According to r2SCAN on HSE06 geometries, Ni on Si's site in 4H-SiC [P63mc] (4H polytype, charge +1, spin 1/2, on the hexagonal site of Si, about Cs symmetry, nucleus: C with 4 Si at 1.88 to 1.89 Å, 4.74 Å from the atom with the most spin, mean of 2 alike) (remark: in a test radical the isotropic part was over 25% off the all-electron value) has an isotropic ¹³C hyperfine coupling constant of 8.00 MHz and a dipolar part of the ¹³C hyperfine interaction, (A∥ − A_iso)/2 of 1.97 MHz.
At the r2SCAN on HSE06 geometries level, the (As_{C}–Vac_{C}) defect complex in cubic diamond (C) (charge +1, spin 1, about D3d symmetry, nucleus: C with 4 C at 1.53 to 1.55 Å, 2.44 Å from the atom with the most spin, mean of 12 alike) (remark: in a test radical the isotropic part was over 25% off the all-electron value) shows an isotropic ¹³C hyperfine coupling constant of 3.88 MHz and a dipolar part of the ¹³C hyperfine interaction, (A∥ − A_iso)/2 of 1.41 MHz.